Calculated properties

Formula	System	Theory	Remark	Result
O vacancy near the HfO$_2$/SiO$_2$/Si$_{0.5}$Ge$_{0.5}$(001) interface (Si$_{0.5}$Ge$_{0.5}$ strained to Si)	0.3 Å into the Si0.5Ge0.5 from interface 1, the upper (001) face of Si0.5Ge0.5 against SiO2, total charge 0, reaction: Si-Si + HF → Si-F + H-Si	HISS	one path at one site in one model; an end point may not be fully relaxed; not checked against measurements	energy of the initial state relative to the neutral site alone and HF in the gas 0.53 eV; energy of the final state relative to the neutral site alone and HF in the gas -0.20 eV
normal Si-O bond in the near-interface region of SiO$_2$ on Si-strained Si$_{0.75}$Ge$_{0.25}$(001)	0.6 Å into the Si0.75Ge0.25 from interface 1, total charge 0, reaction: Si-O + HF → Si-F + H-O	r2SCAN	one path at one site in one model; not checked against measurements	energy of the initial state relative to the neutral site alone and HF in the gas -0.04 eV; energy of the transition state relative to the neutral site alone and HF in the gas 1.01 eV; energy of the final state relative to the neutral site alone and HF in the gas 0.64 eV
an O vacancy near the interface of SiO2 on the polar faces of 4H-SiC	3.1 Å into the amorphous SiO2 from interface 1, the Si face, (0001), of 4H-SiC against SiO2, total charge 0, reaction: Si-Si + HF → Si-F + H-Si	r2SCAN+rVV10	one path at one site in one model; not checked against measurements	energy of the initial state relative to the neutral site alone and HF in the gas 0.06 eV; energy of the transition state relative to the neutral site alone and HF in the gas 0.63 eV; energy of the final state relative to the neutral site alone and HF in the gas -1.80 eV
an O vacancy near the interface of amorphous SiO2 on β-Ga2O3(-201)	5.1 Å into the amorphous SiO2 from interface 1, total charge 0, reaction: Si-Si + HF → Si-F + H-Si	HSE06	one path at one site in one model; an end point may not be fully relaxed; not checked against measurements	energy of the initial state relative to the neutral site alone and HF in the gas 0.26 eV; energy of the transition state relative to the neutral site alone and HF in the gas 1.66 eV; energy of the final state relative to the neutral site alone and HF in the gas -1.34 eV
a regular Si-O bond near the interface of SiO2 on GaN(1-100)	1.3 Å into the amorphous SiO2 from interface 1, total charge 0, reaction: Si-O + HF → Si-F + H-O	RPBE	one path at one site in one model; not checked against measurements	energy of the initial state relative to the neutral site alone and HF in the gas 0.56 eV; energy of the transition state relative to the neutral site alone and HF in the gas 2.19 eV; energy of the final state relative to the neutral site alone and HF in the gas 1.55 eV
normal Si-Si bond close to the SiO$_2$/Si$_{0.5}$Ge$_{0.5}$(001) interface, with the Si$_{0.5}$Ge$_{0.5}$ relaxed	0.7 Å into the Si0.5Ge0.5 from interface 2, total charge 0, reaction: Si-Si + HF → Si-F + H-Si	HSE06	one path at one site in one model; not checked against measurements	energy of the initial state relative to the neutral site alone and HF in the gas 0.18 eV; energy of the transition state relative to the neutral site alone and HF in the gas 1.82 eV; energy of the final state relative to the neutral site alone and HF in the gas 0.09 eV
O vacancy close to the SiO$_2$/Si$_{0.25}$Ge$_{0.75}$(001) interface, with unstrained Si$_{0.25}$Ge$_{0.75}$	0.1 Å into the Si0.25Ge0.75 from interface 1, total charge 0, reaction: Si-Si + HF → Si-F + H-Si	HISS	one path at one site in one model; an end point may not be fully relaxed; not checked against measurements	energy of the initial state relative to the neutral site alone and HF in the gas -0.02 eV; energy of the transition state relative to the neutral site alone and HF in the gas 2.01 eV; energy of the final state relative to the neutral site alone and HF in the gas -0.02 eV